First-principles data

- CdCu2 Laves phase (space group P63/mmc): r2SCAN + Boltzmann transport (remark: this method missed its lab check) electron mean free path λ along a at 295 K, from the ρλ product and the phonon-limited resistivity 14.2 nm, EMFP at 295 K, ∥ c (ρλ product / phonon-limited resistivity) 13.2 nm, current-weighted electron mean free path along the a axis at 295 K 16.0 nm, current-weighted electron mean free path along the c axis at 295 K 14.2 nm
- Ru(0001) (clean surface), ordered monolayer of the thiol C7H8S (R-SH → RS* + ½ H2, R = benzyl), 4.54 molecules per nm², 2 per cell: rev-vdW-DF2 (remark: this kind of calculation missed its lab check; such changes were mostly too negative) work function shift relative to the uncoated surface -1.79 eV
- fluorine substituting for oxygen in amorphous indium gallium zinc oxide (In:Ga:Zn = 2:1:1), charge +1, as a fluoride ion, with F bonded to Ga at 1.89 Å, In at 2.18 Å, Zn at 2.18 Å: r2SCAN (remark: a learned potential made the glass) highest harmonic vibrational frequency of the defect atoms (host fixed) 485 cm^-1, Bader charge q_Bader of that F -0.78 e
- a free-standing (001) film of 6 cation layers cut from polar orthorhombic (Pca21) HfO2, polar axis c, 1×2 cell, with 2 × (OH⁻ added on the positive face and H⁺ added on the negative face), doped with 1 Si for Hf per 52 Å² cell, dopants in the outermost cation layer at the polarization's positive face: r2SCAN+rVV10 (remark: not checked against measurements; sensitive to the arrangement of H) doping-induced shift of the vacuum level at the positive polar face relative to that at the negative polar face -0.24 eV
- isolated Ru adatom on Cu(100) whose top layer contains Ta at a fraction of 1/4: r2SCAN+rVV10 (remark: not checked against measurements; the adatom is metastable, as it's lower once it enters or rearranges the surface; it may sink or react before it hops; the adatom is partly embedded, or the surface buckles under it; the added element's arrangement is assumed) adatom migration barrier for hopping in the most favourable direction 0.692 eV, exchange diffusion barrier with a surface atom 0.521 eV
- CH3F adspecies on the Si termination of TaSi2(10-12): rev-vdW-DF2 ΔZPVE on adsorption 0.02 eV, total net Bader charge summed over the adsorbate atoms -0.04 e, adsorption-induced work function shift Δφ for a surface area of 1.53 nm² per adsorbate -0.18 eV, highest harmonic vibrational frequency of the adsorbate 3033 cm^-1
- amorphous InGaZnO4, In atom (bonded to 5 O at 2.11 to 2.30 Å), defect-free, quenched sample 7: HSE06 on r2SCAN geometries (remark: such values missed their lab check, which had only other elements; a learned potential made the glass) quadrupole coupling constant C_Q of ¹¹⁵In -144 MHz
- amorphous MoO3 slab with a surface OH density of 4.1 per nm², modeling the native oxide on molybdenum, MoO2Cl2 adsorbed on a full inhibitor layer of (dimethylamino)trimethylsilane (bound by SiMe3(NMe2) + H* → SiC3H9* + C2H7N; 2.7 per nm²), less one molecule per cell,, 1.46 nm² cell: rev-vdW-DF2//r2SCAN+rVV10 (remark: not checked against measurements; one patch of a glass that a learned potential made) molecular E_ads, negative for exothermic adsorption -0.75 eV
- As• defect bonded to one each of Al, Ga and In near the Al2O3/In0.5Ga0.5As(001) (As-terminated) interface, 1.0 Å into the In0.5Ga0.5As from interface 2, the lower As-terminated (001) face of In0.5Ga0.5As against Al2O3, total charge +1, reaction: As-H + H in a bond of the channel → bare As + H2: HISS (remark: one path at one site in one model; the bonds that change differ from those named; not checked against measurements) EFS − EIS 1.59 eV
- one extra H2O molecule (intact or dissociated into two OH groups) in amorphous In-Ga-Zn-O (In:Ga:Zn = 1:4:1), at a site beside a void where it rests at charge 0 as two hydroxyls, with O bonded to Ga at 2.01 Å, In at 2.11 Å, and O bonded to Ga at 1.93 Å, In at 2.33 Å, Fermi level at the conduction band minimum, against water vapour: r2SCAN (remark: a learned potential made the glass; not checked against measurements, and a related check on crystals missed; without dispersion; one site in one model) defect formation energy E^f[X^q] for q = 0 -0.73 eV
- interstitial ruthenium impurity in amorphous hydrogenated silicon-rich nitride (SiN:H, 13% H), Fermi level at mid-gap: PBEsol on r2SCAN geometries (remark: not checked against measurements; the glass is a bond-switching model) most stable charge state 0.00 e
- model SiOCH: methylated a-SiO2, 2.8 Si-CH3 nm⁻², 1.4 OH nm⁻², reaction [C4H9O3P]H* + MoO2Cl2 → [C4H9O3P]MoO2Cl* + HCl at a full inhibitor layer of butylphosphonic acid (bound by BuPO3H2 + OH* → PC4H10O3* + H2O; 0.7 per nm²), 1.45 nm² cell, gas at 10 Pa: transition-state theory on rev-vdW-DF2//r2SCAN+rVV10 (remark: not checked against measurements; from a constrained structure, not a true saddle; one patch of a glass that a learned potential made; the constraint may raise the top; the slab may have a lower form; with estimated vibrations) Arrhenius activation energy referenced to the adsorbed state at 400 °C 0.54 eV, log10 of the forward rate constant from the adsorbed state (s⁻¹) at 400 °C 9.2, log10 of the reactive sticking coefficient at 400 °C -2.8
- the gas-phase dissociative electron attachment e⁻ + Ge(dmamp)2 → Ge(dmamp) + dmamp⁻, dmamp: 1-dimethylamino-2-methyl-2-propoxo: ωB97M-V//ωB97X-D3(BJ) (remark: not checked against measurements) thermochemical threshold at 0 K 2.26 eV
- gas-phase reaction IrCl2 → IrCl + Cl: PBE0-D3(BJ) (remark: spin-orbit coupling is treated only roughly) d_reactant(Ir-Cl), leaving ligand 2.175 Å, total WMBO to the leaving ligand 0.91, inverse compliance constant of the breaking bond 308 N/m, q_Bader(leaving ligand) in the reactant -0.39 e, electronic dissociation energy to frozen fragments 415 kJ/mol
- gas-phase reaction TaCl5(PH3) → TaCl5 + PH3: r2SCAN-D4//PBE0-D3(BJ) (remark: not checked against measurements) bond dissociation energy at 298 K (as an enthalpy) 58.0 kJ/mol
- the reaction Rh(C2H4)2(acac)(g) + 9/2 CH3OH(g) → Rh(s) + Hacac(g) + 9/2 HCHO(g) + 4 CH4(g), Hacac: acetylacetone (enol), acac: acetylacetonate: CCSD(T) with measured sublimation enthalpies ΔrH(298 K) -0.13 eV